Calculations on Pt substituting for Ti (Pt_{Ti}) in rutile TiO2 (P4_2/mnm) (charge -2, atom: Pt with 6 O at 2.02 to 2.05 Å, part of the defect) with HSE06 ΔSCF on r2SCAN geometries (remark: such values missed their lab check, which had only other elements; the ground state's spin is unsure; less sure, as charge may have moved towards the hole) yield a Pt 4f binding energy minus that of platinum substituting for titanium in charge state 0 of -2.85 eV.